Relaxed structures from a DFT study of HfCp(NMe2)3 adsorbed on bare TiN(100)

They can include metastable forms and reference structures, such as a clean host or a free molecule. Learned potentials proposed many of the starting structures, and made any amorphous part.

A slab (C11H23HfN55Ti52), relaxed in r2SCAN+rVV10 with the first 52 atoms held:
142
Lattice="10.77 0 0 0 10.77 0 0 0 30" pbc="T T F"
N 0 0 5
Ti 2.071 0.414 5
N 4.142 0.828 5
Ti 6.213 1.243 5
N 8.285 1.657 5
Ti 10.356 2.071 5
N 1.657 2.485 5
Ti 3.728 2.9 5
N 5.799 3.314 5
Ti 7.87 3.728 5
N 9.941 4.142 5
Ti 1.243 4.557 5
N 3.314 4.971 5
Ti 5.385 5.385 5
N 7.456 5.799 5
Ti 9.527 6.213 5
N 0.828 6.628 5
Ti 2.9 7.042 5
N 4.971 7.456 5
Ti 7.042 7.87 5
N 9.113 8.285 5
Ti 0.414 8.699 5
N 2.485 9.113 5
Ti 4.557 9.527 5
N 6.628 9.941 5
Ti 8.699 10.356 5
Ti 0 0 7.112
N 2.071 0.414 7.112
Ti 4.142 0.828 7.112
N 6.213 1.243 7.112
Ti 8.285 1.657 7.112
N 10.356 2.071 7.112
Ti 1.657 2.485 7.112
N 3.728 2.9 7.112
Ti 5.799 3.314 7.112
N 7.87 3.728 7.112
Ti 9.941 4.142 7.112
N 1.243 4.557 7.112
Ti 3.314 4.971 7.112
N 5.385 5.385 7.112
Ti 7.456 5.799 7.112
N 9.527 6.213 7.112
Ti 0.828 6.628 7.112
N 2.9 7.042 7.112
Ti 4.971 7.456 7.112
N 7.042 7.87 7.112
Ti 9.113 8.285 7.112
N 0.414 8.699 7.112
Ti 2.485 9.113 7.112
N 4.557 9.527 7.112
Ti 6.628 9.941 7.112
N 8.699 10.356 7.112
N 0.001 0 9.226
Ti 2.106 0.415 9.211
Ti 6.192 1.214 9.24
N 8.278 1.656 9.229
Ti 10.36 2.078 9.211
N 1.661 2.483 9.229
Ti 3.732 2.871 9.229
N 5.798 3.313 9.239
Ti 7.871 3.724 9.218
N 9.938 4.144 9.232
Ti 1.236 4.557 9.212
N 3.316 4.966 9.232
Ti 5.38 5.415 9.23
N 7.449 5.803 9.238
Ti 9.518 6.21 9.215
N 0.831 6.628 9.228
Ti 2.922 7.055 9.213
Ti 7.011 7.885 9.247
N 9.108 8.283 9.229
Ti 0.419 8.696 9.216
N 2.499 9.117 9.247
N 6.628 9.939 9.237
Ti 8.671 10.35 9.219
N 4.149 0.821 9.261
N 4.967 7.464 9.267
Ti 4.583 9.531 9.38
Ti 10.764 0.006 11.199
Ti 8.3 1.684 11.216
Ti 1.641 2.487 11.214
Ti 5.799 3.322 11.22
Ti 9.939 4.147 11.225
Ti 3.304 4.953 11.21
Ti 7.456 5.795 11.223
Ti 0.828 6.616 11.21
Ti 9.145 8.269 11.218
Ti 2.424 9.104 11.233
N 2.055 0.415 11.313
N 2.876 7.031 11.315
Ti 6.725 9.959 11.327
N 8.744 10.367 11.307
Ti 4.117 0.856 11.387
N 6.225 1.266 11.363
N 10.359 2.074 11.381
N 3.713 2.91 11.368
N 7.87 3.732 11.384
N 1.235 4.556 11.377
N 5.377 5.372 11.37
N 9.527 6.207 11.38
Ti 4.935 7.417 11.392
N 7.063 7.855 11.371
N 0.419 8.697 11.392
N 4.573 9.528 11.591
H 9.013 9.201 13.595
N 7.081 10.044 13.59
N 3.911 0.738 13.684
H 8.654 0.671 13.699
H 7.028 1.388 13.653
H 2.892 6.196 13.743
N 4.61 7.461 13.725
H 1.881 1.378 13.754
H 7.691 8.023 13.77
Hf 5.026 9.632 13.773
H 2.097 10.405 13.838
H 5.399 2.24 13.876
H 5.178 5.436 13.916
H 2.531 7.913 13.858
C 7.613 0.561 14.046
H 6.515 6.571 14.049
C 8.021 9.02 14.05
H 3.744 2.807 14.059
C 2.534 0.588 14.159
C 3.252 7.146 14.168
C 4.424 1.977 14.288
C 5.465 6.421 14.306
H 7.615 0.621 15.142
H 8.156 9.063 15.135
H 2.489 0.638 15.249
H 3.207 7.052 15.26
H 4.52 1.885 15.375
H 5.378 6.38 15.4
H 6.008 8.104 15.979
H 3.405 8.879 16.045
C 5.639 9.09 16.217
C 4.267 9.509 16.223
C 6.384 10.072 16.9
C 4.215 10.731 16.941
H 7.45 10.041 17.083
H 3.321 0.525 17.164
C 5.508 0.305 17.341
H 5.788 1.196 17.885
